{"compound": "MgZnBi4O12", "space_group": "Pm", "system": "+1.6% (001) biaxial strain, out-of-plane dimension fixed", "method": "HSE03", "calculated band gap [eV]": 0.73}
{"compound": "SrHfBi2Sb4", "space_group": "P4/mmm", "system": "at p = 3 GPa", "method": "PBE", "calculated band gap [eV]": 0.00}